Calculated properties

formula	space group	system	functional	remark	result
a-InGaO (In:Ga = 1:1)	-	O atom (bonded to 2 In and 1 Ga at 1.86 to 2.07 Å), pristine, quenched model 2	HSE06 on r2SCAN geometries	such values missed their lab check; a learned potential made the glass	¹⁷O quadrupole coupling constant (C_Q) 5.69 MHz
a-Ga-Zn-O (Ga:Zn = 2:1) containing an O_i defect	-	at a site where it rests at charge 0 as a peroxide ion, with O bonded to Ga at 1.89 Å, Zn at 2.10 Å, and O bonded to Ga at 1.95 Å, Zn at 2.16 Å, Zn at 2.22 Å	HSE06 (relaxed in HSE06)	a learned potential made the glass; not checked against measurements, and a related check on crystals missed; the RPA puts such levels lower in energy; one site in one model; includes a lasting rearrangement of the glass	(0/2−) transition level below the conduction band 1.72 eV
N atom transfer from adsorbed HCN to the Al-terminated Al3Ta(110) surface, leaving CH*	-	-	r2SCAN+rVV10//rev-vdW-DF2	not checked against measurements	Δ_rE for separately adsorbed species -0.45 eV
monoclinic (P21/c) ZrO2 with La on 12.5% of the cation sites and compensating vacancies on 3.12% of the O sites, with the dopants filling adjacent cation planes in turn, normal to the polar phase's a axis	-	unstrained Zr28La4O62 supercell	DFT (LDA)	-	ε_r^S (static, mean) 20.8; lowest principal static dielectric constant at constant strain 17.8; second-largest principal static permittivity at constant strain 21.7; maximum principal static dielectric constant, strain-clamped 23.1
gas-phase ion-pair formation e⁻ + Nb(OEt)5 → Nb(OEt)4⁺ + OEt⁻ + e⁻	-	-	r2SCAN-D4//ωB97X-D3(BJ)	not checked against measurements	thermodynamic threshold (T = 0 K) 7.01 eV
aqueous cleavage of the Si-O bond of SiF3-OSi(CH3)3 (a cluster model of a silylated oxide or low-k film) by H3PO4	-	with 3 extra explicit water molecules and 1 M etchant, via an associative route	LC-ωPBE-D3(BJ)/SMD//B3LYP-D4	this method missed its lab check	largest free energy barrier at 25 °C measured from the reactants or any preceding minimum 52.8 kJ mol⁻¹; common logarithm of the transition-state theory (TST) rate per bond per second in 1 molar etchant at 25 °C 3.5
a-Ga2O3	-	Ga atom (neighbours O at 1.86, 1.86, 1.89 and 1.90 Å; nearest metal Ga at 2.90 Å; 2.35 Å from the defect) at interstitial H (charge 0; as a hydroxyl; nearest metals Ga at 2.4 Å, Ga at 2.6 Å, Ga at 2.6 Å, Ga at 3.2 Å and Ga at 3.2 Å)	HSE06 on r2SCAN geometries	not checked against measurements; a learned potential made the glass; this method's Ga and In couplings were 30 to 70% too small in two measured radicals; the isotropic part lacks core polarization; this form is never the stable one in HSE06	A_iso(⁶⁹Ga) 67.7 MHz; ⁶⁹Ga hyperfine tensor principal component with the smallest absolute value 65.0 MHz; intermediate-magnitude principal value of the ⁶⁹Ga hyperfine tensor 65.9 MHz; principal value of A(⁶⁹Ga) with the largest magnitude 72.1 MHz
Zr5Sb3Se	P63/mcm, No. 193	r2SCAN-relaxed structure	HSE06 + Boltzmann transport with a constant mean free path	the same calculation in r2SCAN missed its lab check	apparent carrier density 1/(e·abs(⟨R_H⟩)) at 295 K 3.08 ×10²² cm⁻³; Hall mobility per nm of mean free path at 295 K 0.969 cm² V⁻¹ s⁻¹
SiBr3CH3* → SiBr2CH3* + Br* on Mo(110)	-	-	RPBE//rev-vdW-DF2	further bonds break past the saddle	transition-state level on the energy profile, with the gas-phase reactant as zero 0.37 eV
periclase (magnesium monoxide)	-	vacancy on the magnesium sublattice (VMg), charge +1, spin 3/2, about C2v symmetry, nucleus: Mg with 6 O at 2.06 to 2.13 Å, 2.12 Å from the atom with the most spin, mean of 2 alike	r2SCAN on HSE06 geometries	HSE06, which gave the structure, may spread the hole too far	²⁵Mg quadrupolar coupling constant C_Q -1.65 MHz; local spin population from Voronoi analysis -0.009 electrons
second transition state in the aqueous oxidation of the Si-H bond of Si(OSiH3)3-H (a cluster model of silicon's native oxide) by ClO⁻	-	3 further explicit waters, etchant at 1 mol/L, multistep oxidation; at this point: H-O forms, Si-H breaks and O-Cl breaks	B3LYP-D4/C-PCM	-	Si-H bond distance (bond to the leaving group) 1.596 Å; magnitude of the imaginary vibrational frequency 412 cm⁻¹
bixbyite indium sesquioxide	Ia-3, No. 206	rhodium on the indium site (RhIn), ground-state configuration in each charge state	DFT-r2SCAN	not checked against measurements	trace of the relaxation volume tensor for q = +2, E_F at the VBM -4.1 Å3; charge-state +2 relaxation volume, Fermi level pinned to the conduction band edge 6.7 Å3